First-principles data

formula & case & theory & remark & stable charge q for E$_{F}$ at the VBM of orthorhombic Hf$_{0.5}$Zr$_{0.5}$O$_{2}$ [e] & most stable charge state for E$_{F}$ at the conduction band minimum of orthorhombic Hf$_{0.5}$Zr$_{0.5}$O$_{2}$ [e] \\
\hline
an O vacancy with 2 N in place of 2 O beside it near the interface of orthorhombic Hf0.5Zr0.5O2(100) on amorphous Al2O3 & 0.0 Å into the amorphous Al2O3 from interface 1 & HISS & one site in one model; shallow levels aren't counted; involves a charge at which two N have bonded as N2 or its anion; the defect moves or rebonds away from this site; a nearby site is lower; a lower state of another sort isn't counted; includes a wider rearrangement of the stack; its depth differs with its charge & 6 & -2 \\